DFT results

HSE06 run on Ag6PNbS8 in P-4m2 finished: formation energy = -0.40 eV atom⁻¹
rVV10 run on Bi2Te3-type In2Te3 in R-3m, rhombohedral, under an applied pressure of 1 GPa finished: electronic DOS in a window of about ±0.2 eV centered on the Fermi energy = 0.304 states/eV per atom
AM05 run on PbCdZnSe3 in P3m1, trigonal finished: atomic volume = 29.3 A^3/atom
PBEsol run on Ti2N2S in Cmc2_1, orthorhombic, under uniaxial strain of -1% in the [001] direction finished: lowest optical-branch frequency at the BZ center (negative for an imaginary mode) = 66.17 1/cm, direction-averaged optical dielectric constant = 8.081, n_∞ (orientational average) = 2.843